DFT results

crystal	system	functional	remark	ZPE-uncorrected reaction energy (electronic energies only) [eV]	Gibbs free energy change at 200 °C for gaseous reactants and products each at 1 bar [eV]	Gibbs free energy change at 300 °C for gaseous reactants and products each at 1 bar [eV]	Gibbs free energy change at 400 °C for gaseous reactants and products each at 1 bar [eV]
reaction Sc(MeCp)3(g) + 3 [Al(CH3)2Cl]2(g) → Al3Sc(s) + 3 Al(CH3)Cl2(g) + 9/2 cyclo[C(CH2)CHCHCHCH](g) + 21/2 H2(g)	-	r²SCAN+rVV10//rev-vdW-DF2	this method missed its lab check, putting depositions too far uphill	17.68	7.36	5.65	3.93
the reaction Ru(C6H6)(chd)(g) + SiCl4(g) + H2(g) → RuSi(s) + 2 C6H6(g) + 4 HCl(g)	chd: 1,3-cyclohexadiene	r²SCAN+rVV10//rev-vdW-DF2	this method missed its lab check, putting depositions too far uphill	0.94	-1.39	-1.83	-2.26
the reaction MoO2Cl2(g) + 3 SiH4(g) → Mo(s) + SiCl2(g) + 2 SiO(g) + 6 H2(g)	-	optB88-vdW//rev-vdW-DF2	this method missed its lab check, putting depositions too far uphill	3.04	-0.22	-0.84	-1.47
reaction 3 MoO2Cl2(g) + SiCl4(g) + 11 H2(g) → Mo3Si(s) + 10 HCl(g) + 6 H2O(g)	-	RPBE//rev-vdW-DF2	this method missed its lab check, putting depositions too far uphill	3.74	3.61	3.36	3.12
reaction 10 Mo(s) + (CH3)3CNH2(g) → 4 Mo2C(s) + Mo2N(s) + 11/2 H2(g)	-	optB88-vdW//rev-vdW-DF2	not checked against measurements	-0.90	-4.63	-5.13	-5.66
reaction Ni(CH2CHCH2)Cp(g) + SiH4(g) → NiSi(s) + 8/5 CpH(g) + 11/5 H2(g)	-	rev-vdW-DF2	this method missed its lab check, putting depositions too far uphill	-1.42	-2.51	-2.72	-2.92
reaction Rh(acac)(CO)2(g) + 49/4 O3(g) → Rh(s) + 7 CO2(g) + 5/4 H2(g) + 49/4 O2(g) + 9/4 H2O(g)	acac: acetylacetonate	RPBE//rev-vdW-DF2	this method missed its lab check, putting depositions too far uphill	-43.32	-49.53	-50.82	-52.08
the reaction 4 Zn(C2H5)2(g) + RuCl4(g) → Ru(s) + 4 Zn(C2H5)Cl(g) + 4 C2H4(g) + 2 H2(g)	-	optB88-vdW//rev-vdW-DF2	this method missed its lab check, putting depositions too far uphill	-2.42	-6.16	-6.82	-7.47
reaction 3/4 NiSi(s) + SiH3Cl(g) → 3/4 NiSi2(s) + 1/4 SiCl4(g) + 3/2 H2(g)	-	RPBE//rev-vdW-DF2	not checked against measurements	-0.02	-0.36	-0.42	-0.48
reaction 8 RuAl(s) + Ru3(CO)12(g) → 4 Al2O3(s) + 11 Ru(s) + 12 C(s)	-	rev-vdW-DF2	this method missed its lab check, putting depositions too far uphill	-36.63	-32.82	-32.06	-31.27
reaction 4/3 AlH3(N(CH3)3)(g) + IrCl(CO)3(g) → IrAl(s) + 1/3 AlCl3(g) + 4/3 N(CH3)3(g) + 3 CO(g) + 2 H2(g)	-	rev-vdW-DF2	this method missed its lab check, putting depositions too far uphill	-0.90	-3.73	-4.27	-4.81
reaction WOF4(g) + 5/2 Si2H6(g) → WSi2(s) + 2 SiF2(g) + SiO(g) + 15/2 H2(g)	-	RPBE//rev-vdW-DF2	this method missed its lab check, putting depositions too far uphill	0.44	-3.83	-4.64	-5.44
solid tungsten formation via WF6(g) + 3/2 SiH2Cl2(g) → W(s) + 3/2 SiF4(g) + 3 HCl(g)	-	RPBE//rev-vdW-DF2	this method missed its lab check, putting depositions too far uphill	-2.33	-3.50	-3.73	-3.96
the reaction Ir(MeCp)(cod)(g) + 37/2 H2(g) → Ir(s) + 14 CH4(g)	cod: 1,5-cyclooctadiene	rev-vdW-DF2	this method missed its lab check, putting depositions too far uphill	-14.79	-10.08	-9.65	-9.15
reaction TaCp(CO)4(g) + 2 SiH3CH3(g) → TaSi2(s) + 7/3 CH3CCH(g) + 4 CO(g) + 23/6 H2(g)	-	RPBE//rev-vdW-DF2	this method missed its lab check, putting depositions too far uphill	6.46	1.19	0.21	-0.76
reaction Ti(N(CH3)2)4(g) + 1/2 [AlI3]2(g) + 3/2 H2(g) → TiAl(s) + 2 HN(CH3)2(g) + 2 CH3NCH2(g) + 3 HI(g)	-	optB88-vdW//rev-vdW-DF2	this method missed its lab check, putting depositions too far uphill	7.03	3.94	3.35	2.77
reaction 11/6 TiSi2(s) + Ti(N(CH3)2)2Cl2(g) → 11/3 SiC(s) + 1/3 TiC(s) + 2 TiN(s) + 1/2 TiCl4(g) + 6 H2(g)	-	RPBE//rev-vdW-DF2	this method missed its lab check, putting depositions too far uphill	-1.67	-5.54	-6.07	-6.61
reaction Pt(CH3)3Cp(g) + 1/2 Si2H6(g) → PtSi(s) + CpH(g) + 3/2 C2H4(g) + 5/2 H2(g)	-	optB88-vdW//rev-vdW-DF2	this method missed its lab check, putting depositions too far uphill	-1.28	-3.58	-3.99	-4.40
reaction Ti(CH3)2Cp2(g) + 7/2 [AlCl3]2(g) + 17/2 H2(g) → Al3Ti(s) + 2 AlCp(g) + 2 Al(CH3)Cl2(g) + 17 HCl(g)	-	r²SCAN+rVV10//rev-vdW-DF2	this method missed its lab check, putting depositions too far uphill	24.77	18.43	17.16	15.91
reaction [NiCl2]2(g) + 7/5 Si2H6(g) → Ni2Si(s) + 2/5 SiHCl3(g) + 7/5 SiCl2(g) + 4 H2(g)	-	r²SCAN+rVV10//rev-vdW-DF2	this method missed its lab check, putting depositions too far uphill	-3.89	-5.61	-5.92	-6.24
reaction 13/6 NbSi2(s) + Nb(CH3O)5(g) → 5/2 SiO2(s) + 19/6 NbC(s) + 11/6 SiC(s) + 15/2 H2(g)	-	rev-vdW-DF2	this method missed its lab check, putting depositions too far uphill	-8.63	-12.94	-13.51	-14.09
reaction SiH3CH3(g) → SiC(s) + 3 H2(g)	-	optB88-vdW//rev-vdW-DF2	not checked against measurements	0.03	-1.17	-1.35	-1.53
the reaction 2 Al(CH3CH(CH2)CH3)3(g) + Ni(acac)2(g) → Ni(s) + 2 Al(CH3CH(CH2)CH3)2(acac)(g) + 2 CH3C(CH2)CH3(g) + H2(g)	acac: acetylacetonate	optB88-vdW//rev-vdW-DF2	this method missed its lab check, putting depositions too far uphill	-3.14	-4.70	-4.98	-5.25
reaction Al(CH3)2Cl(g) → 1/6 Al4C3(s) + 1/3 AlCl3(s) + 3/2 CH4(g)	-	RPBE//rev-vdW-DF2	this method missed its lab check, putting depositions too far uphill	-0.70	-0.54	-0.51	-0.48